Computed values

Within r²SCAN, a Ga atom (bonded to 5 O at 1.87 to 2.22 Å) in a-InGaZnO$_4$ (low density, 5.24 g/cc) (non-defective cell, melt-quench realization 6) (remark: such values missed their lab check; a learned potential made the glass) is found to have a ⁷¹Ga QCC (C_Q) of -21.2 MHz and an asymmetry parameter of the nuclear quadrupole interaction of 0.30.